| Crystal | System | Theory | Remark | Result |
|---|---|---|---|---|
| P at the Ru(0001)/Si-terminated 3C-SiC(111) coincidence interface | ground-state solute site, one solute per 0.76 nm² of interface, lattice-matched at 4:3 surface cells with a 30° twist, SiC strained by 1.4% and 1.4% | DFT (r2SCAN) | an idealized interface, with no sites tried inside the SiC | smallest P-Ru spacing around the P solute 2.47 Å; smallest P-C spacing around the P solute 3.18 Å; smallest P-Si spacing around the P solute 3.20 Å; Bader charge of the P solute -0.27 e; magnetic moment of the P solute (Hirshfeld) 0.00 μ_B; Voronoi volume V_V of solute P 13.9 Å³ |
| Ru (hcp) sigma-7 (21-30)[0001] symmetric tilt boundary containing P | solute at its minimum-energy site, area per solute 0.61 nm² | DFT (r2SCAN) | - | smallest P-Ru spacing around the P solute 2.30 Å; Bader charge of the P solute -0.31 e; Voronoi volume V_V of solute P 12.9 Å³ |